Simulation summary

Ni4AgCuSn2 in Pm by DFT-r2SCAN (remark: doubtful: it includes the strain energy of another functional's geometry) => heat of formation 0.0 eV atom⁻¹
SnO2 in P3221 by SevenNet-l3i5 (machine-learned potential) => heat of formation -1.3 eV atom⁻¹ [measured: SnO2 (rutile, P42/mnm): formation enthalpy = -138.8 kcal/mol]